DFT results

Al5GaPAs5 (P3m1, No. 156) by SCAN => hole effective mass m_h* harmonically averaged over directions 0.280 m_e